Simulation summary

Q: What does r²SCAN+rVV10 give for Rb<sub>5</sub>AgP<sub>2</sub> (P6<sub>3</sub>/mmc, hexagonal)?
A: The energy of formation is -0.4 eV per atom.

Task: estimate the DFT (r2SCAN) result for HfZrTiNi3PdAs4 (Pm).
Answer: energy of formation -0.8 eV per atom

Task: estimate the DFT (r2SCAN) result for CuTcF<sub>7</sub> (C2/c, monoclinic).
Answer: energy of formation -2.1 eV per atom

Task: estimate the DFT (r2SCAN) result for YNi<sub>11</sub>Si (C2/m, monoclinic).
Answer: energy of formation -0.2 eV per atom

Task: estimate the r²SCAN+rVV10 result for C3H9IN6O (P-1).
Answer: energy of formation -0.4 eV per atom

Task: estimate the r²SCAN+rVV10 result for In<sub>3</sub>Sb (Pmmm, orthorhombic).
Answer: energy of formation 0.0 eV per atom

Task: estimate the DFT (r2SCAN) result for MoRhPt (I4mm, tetragonal).
Answer: energy of formation -0.3 eV per atom

Task: estimate the r²SCAN+U result for Mn<sub>3</sub>Si<sub>3</sub>O<sub>10</sub> (C2/c, monoclinic).
Answer: energy of formation -2.6 eV per atom

Task: estimate the DFT (r2SCAN) result for HfNi<sub>8</sub> (I4/mmm, tetragonal).
Answer: energy of formation -0.2 eV per atom

Q: What does DFT (r2SCAN) give for LuNi4Sn (F-43m)?
A: The energy of formation is -0.4 eV per atom.

Q: What does DFT (r2SCAN) give for La<sub>3</sub>PdZn<sub>3</sub> (Imm2, orthorhombic)?
A: The energy of formation is -0.5 eV per atom.

Task: estimate the DFT (r2SCAN) result for BaScGa (P4/nmm, tetragonal).
Answer: energy of formation -0.5 eV per atom

Task: estimate the DFT (r2SCAN) result for La2AgIn (Pmm2).
Answer: energy of formation -0.4 eV per atom

Q: What does DFT (r2SCAN) give for Pr<sub>6</sub>Fe<sub>13</sub>Sn (I4/mcm, tetragonal)?
A: The energy of formation is -0.1 eV per atom.

Q: What does DFT (r2SCAN) give for Fe<sub>2</sub>Al (Immm, orthorhombic)?
A: The energy of formation is -0.1 eV per atom.

Q: What does DFT (r2SCAN) give for Sr5Pb3ZnO12 (P-62m)?
A: The energy of formation is -2.1 eV per atom.